crystal & symmetry & system & theory & result \\
\hline
YRuZnSi2 & I-4m2 & - & GGA-PBEsol & resistivity ρ at 300 K 57.9 μΩ-cm \\
La2Fe2Al2C & C2/m & - & HSE & elastic Debye temperature θD 345.4 K \\
Sc2S & P4/nmm & under biaxial strain of +0.75% in the (100) plane & GGA-PBEsol & volume per atom 20.2 Å³/atom \\
ScNbCr4 & F-43m & - & MACE-MPA-0 (machine-learned potential) & bulk modulus 173 GPa \\